Simulation summary

At the HSE level, an atomically thin sheet of BiSbSe3 in R3m, rhombohedral (2 layers) (remark: doubtful) shows an E_vac − E_VBM of 5.7 eV.
According to r²SCAN, the LiGe2N3 (110) surface in Cmc21, orthorhombic (4.8 Å film) has an E_vac − E_VBM of 5.5 eV.
At the TPSS level, a sheet of AuTlI4 in P21/c (1 layer) shows an E_vac − E_VBM of 6.0 eV.
According to GGA-PBEsol, the GeSc2S4 (100) surface in I-4m2, tetragonal (5.2 Å film) has an E_vac − E_VBM of 5.0 eV.
At the r²SCAN level, an atomically thin sheet of ScVAs2Br2 in Pm, monoclinic (1 layer) (remark: doubtful) shows an E_vac − E_VBM of 5.3 eV.
At the RPBE+D3(BJ) level, an atomically thin sheet of BiInSe3 in R3m, rhombohedral (3 layers) (remark: doubtful) shows an E_vac − E_VBM of 4.9 eV.
At the GGA-PBE level, the polar orthorhombic hafnium dioxide (010) surface in Pca21, orthorhombic (5.1 Å film) shows an E_vac − E_VBM of 7.2 eV.
At the GGA-PBE level, a (11-20) film of GaAlN2 (about 8 Å thick, with Sc for the outermost Ga) shows an E_vac − E_VBM of 4.3 eV.
At the GGA-PBE level, the Ga3AsSb2 (11-20) surface in P3m1, trigonal (8.5 Å film) shows an E_vac − E_VBM of 4.6 eV.
At the GGA-PBE level, the Pb2PF (11-20) surface in R-3m, rhombohedral (4.2 Å film) shows an E_vac − E_VBM of 4.1 eV.
According to r2SCAN+rVV10, the (100) surface of ZrO2 in P42/nmc (9.0 Å film) has an E_vac − E_VBM of 5.4 eV.
When CdSe (wurtzite, P63mc) is measured, the ionisation energy is 6.62 eV ((110) face, photothreshold). According to PBE+D4, the (110) surface of zinc-blende CdSe in F-43m (12.9 Å film) has an E_vac − E_VBM of 5.7 eV.
Experimentally, In2O3 (Ia-3) has an ionisation energy of 8.15 eV. At the r²SCAN level, the (0001) surface of corundum-type In2O3 in R-3c (9.7 Å film) shows an E_vac − E_VBM of 6.5 eV.
At the GGA-PBEsol level, an atomically thin sheet of MoWSe4 shows an E_vac − E_VBM of 5.2 eV.
At the GGA-PBE level, a sheet of InGaSe2 (remark: doubtful) shows an E_vac − E_VBM of 6.0 eV.
At the LAK level, a sheet of BiSbSeTe2 shows an E_vac − E_VBM of 5.1 eV.